Simulation summary

Calculations on an interstitial H atom in amorphous InGaSnZnO of composition In:Ga:Sn:Zn = 2:1:1:2 (electron chemical potential at the CBM, ½H2 as the reservoir) with DFT-HSE06 (remark: a learned potential made the glass; not checked against measurements) yield a standard deviation over sites of the formation energy (charge +1) of 0.23 eV and a standard deviation over sites of the formation energy (charge -1, counting only the hydride at -1) of 0.29 eV.